First-principles data

PBE run on Sn₆O (P3̄1m, #162), under 4 GPa finished: density of states within about 0.2 eV of the Fermi energy = 0.542 states/eV per atom
r2SCAN run on SnPt₂Se₆ (P3̄m1, #164) finished: density of states within about 0.2 eV of the Fermi energy = 0.080 states/eV per atom
SCAN run on InAl₃ (P6₃/mmc, #194) (remark: doubtful) finished: density of states within about 0.2 eV of the Fermi energy = 0.364 states/eV per atom
LDA run on NiSbTe₄ (P2/m, #10) finished: density of states within about 0.2 eV of the Fermi energy = 0.592 states/eV per atom, Hill shear modulus = 18.55 GPa, Young's modulus (Voigt–Reuss–Hill average) = 50.16 GPa
LDA run on PdPb2 (I4/mcm) finished: density of states within about 0.2 eV of the Fermi energy = 0.503 states/eV per atom
r2SCAN run on B2NAs (P3m1), on the lattice of B2NP finished: density of states within about 0.2 eV of the Fermi energy = 0.054 states/eV per atom
LDA run on In₂CuSn (Pm, #6) finished: density of states within about 0.2 eV of the Fermi energy = 0.368 states/eV per atom, average Fermi velocity = 8.854 10⁵ m/s
PBE run on Ge, sheet finished: density of states within about 0.2 eV of the Fermi energy = 0.144 states/eV per atom, in-plane ⟨Y2D⟩ = 50.71 N/m
PBEsol run on TiPtCuAl₃ (Amm2, #38), under 3 GPa finished: density of states within about 0.2 eV of the Fermi energy = 0.459 states/eV per atom
WC run on In₂Ni₃Sn₂ (C2/m, #12) finished: density of states within about 0.2 eV of the Fermi energy = 0.606 states/eV per atom
LDA (VWN) run on hexagonal GaTe (P63/mmc) finished: density of states within about 0.2 eV of the Fermi energy = 0.024 states/eV per atom
LDA run on SnCuO₂ (P4mm, #99) (remark: doubtful) finished: density of states within about 0.2 eV of the Fermi energy = 0.425 states/eV per atom
PBEsol run on fcc yttrium finished: density of states within about 0.2 eV of the Fermi energy = 1.460 states/eV per atom, average Fermi velocity = 3.733 10⁵ m/s, Hill shear modulus = 25.15 GPa, Young's modulus (Voigt–Reuss–Hill average) = 62.81 GPa, single-crystal elastic constant C11 = 62.24 GPa, single-crystal elastic constant C12 = 31.38 GPa; vs expt.: Y (hcp, P63/mmc): shear modulus 25.8 GPa, Young's modulus 63.5 GPa (298 K)
r2SCAN run on HfWS₃Se (P3m1, #156) finished: density of states within about 0.2 eV of the Fermi energy = 0.252 states/eV per atom
PBEsol run on Ti₂WCN₂ (Imm2, #44) finished: density of states within about 0.2 eV of the Fermi energy = 0.401 states/eV per atom
PBEsol run on NbWNiSi6 (I4mm), on the lattice of NbWMoSi6 finished: density of states within about 0.2 eV of the Fermi energy = 0.284 states/eV per atom
LDA run on RuCoPtSi₆ (Imm2, #44), under biaxial strain of +1.5% in the (100) plane, other dimensions fixed finished: density of states within about 0.2 eV of the Fermi energy = 0.269 states/eV per atom
PBE run on fluorite-type cobalt disilicide (Fm3̄m, #225), uniaxially strained by +1% along [111] finished: density of states within about 0.2 eV of the Fermi energy = 0.354 states/eV per atom, average Fermi velocity = 7.248 10⁵ m/s, total energy per atom referenced to zero strain = 0.734 meV/atom, uniaxial stress (+ tensile, − compressive) = 2.014 GPa
PBEsol run on Cr3Si-type Nb₃Si, under 2 GPa finished: density of states within about 0.2 eV of the Fermi energy = 1.269 states/eV per atom
PBE run on CoNiGeSi (P21/m), +2.25% uniaxial strain along [001], other dimensions held finished: density of states within about 0.2 eV of the Fermi energy = 0.385 states/eV per atom
PBEsol run on bcc caesium finished: density of states within about 0.2 eV of the Fermi energy = 1.274 states/eV per atom, average Fermi velocity = 5.328 10⁵ m/s
r2SCAN run on Li₆CuAl (P6̄m2, #187) finished: density of states within about 0.2 eV of the Fermi energy = 0.359 states/eV per atom
PBEsol run on Li3Ga (Fm-3m) finished: density of states within about 0.2 eV of the Fermi energy = 0.388 states/eV per atom, average Fermi velocity = 8.226 10⁵ m/s
PBE run on LaB₂ (I4/mmm, #139) finished: density of states within about 0.2 eV of the Fermi energy = 0.557 states/eV per atom, average Fermi velocity = 5.255 10⁵ m/s
LDA run on BFO (R3m, #160) finished: density of states within about 0.2 eV of the Fermi energy = 0.494 states/eV per atom, near-EF spin polarization = -55.68 %, largest local magnetic moment (spin contribution) = 3.109 μB; vs expt.: BiFeO3 (R3c): ordered moment 3.8 μB (for Fe, approximate)
PBEsol run on PbSi₂Ge₃ (P3m1, #156), +2.25% biaxial strain parallel to (0001) finished: density of states within about 0.2 eV of the Fermi energy = 0.139 states/eV per atom
PBEsol run on MnP-type platinum monogermanide (Pnma, #62), -3.6% biaxial strain parallel to (001) finished: density of states within about 0.2 eV of the Fermi energy = 0.272 states/eV per atom, total energy per atom referenced to zero strain = 33.20 meV/atom, mean in-plane stress σ∥ (positive = tensile) = -9.406 GPa
PBEsol run on In4Cl3Br (P4/mmm), on the lattice of Ag4Cl3Br finished: density of states within about 0.2 eV of the Fermi energy = 0.121 states/eV per atom
PBE run on TaSnS3Se (P3m1) finished: density of states within about 0.2 eV of the Fermi energy = 0.350 states/eV per atom
r2SCAN run on CoNiSi (F-43m) finished: density of states within about 0.2 eV of the Fermi energy = 1.290 states/eV per atom, average Fermi velocity = 2.339 10⁵ m/s, near-EF spin polarization = -69.13 %, largest local magnetic moment (spin contribution) = 1.754 μB
PBEsol run on MgIr2Sn (Fm-3m) finished: density of states within about 0.2 eV of the Fermi energy = 0.469 states/eV per atom, average Fermi velocity = 3.360 10⁵ m/s
MS2 run on HfCoIr₂Si₄ (Pm, #6) finished: density of states within about 0.2 eV of the Fermi energy = 0.347 states/eV per atom